At the r2SCAN+rVV10//rev-vdW-DF2 level, an adlayer of RuCp on Al/Ru-terminated RuAl(110) (lateral cell area: 1.77 nm²) (remark: not checked against measurements; at best metastable in rev-vdW-DF2; a forced packing, past saturation; the slab's lower magnetic state isn't used) shows a mean formation energy per adsorbate (4.5 per nm², against Ru(s), CH4(g) and H2(g)) of 6.26 eV.